Computed values

| crystal | symmetry | theory | result |
|---|---|---|---|
| Li2SnF6 | P42/mnm | PBE | average volume per atom 12.0 Å³ per atom |
| LiCoBO3 | P-1 | PBEsol, harmonic | softest optical mode frequency at q = 0 in GGA-PBEsol (negative if unstable) 94 cm⁻¹; highest zone-centre vibrational frequency in PBEsol neglecting LO–TO splitting 1251 cm⁻¹; lowest cell-doubling zone-boundary phonon frequency from PBEsol (imaginary frequencies given as negative) 59 cm⁻¹; PBEsol minimum phonon frequency ω_min (negative if imaginary, otherwise set to 0) 0 cm⁻¹; ω_max (PBEsol phonons) 1362 cm⁻¹; average phonon frequency (PBEsol) 486 cm⁻¹ |
| Cs2CuInCl6 | I4/mmm | HSE06 | calculated energy band gap 0.98 eV |
| RbGd2F7 | Fd-3m | PBE | highest magnetic moment on any atom 6.82 Bohr magnetons; volume magnetization μ0M 0.00 T; energy gain of the FM state over the most stable alternative spin configuration 0.0 meV per magnetic atom |
| Ni3Sn | Pmmn | r²SCAN | net magnetization 0.00 μB per atom |
| Pd(CN)2 | Cmmm | HSEsol | average volume per atom 20.2 Å³ per atom |
| LiCO2Br | I4/m | r²SCAN+rVV10 | D_calc 2.23 g/cm³; energy above the convex hull of competing phases 46 meV per atom; cohesive energy (E_coh) 4.78 eV/atom |
| RbLuSeBr2 | Pnma | r²SCAN+rVV10 | E_form -1.93 eV/atom |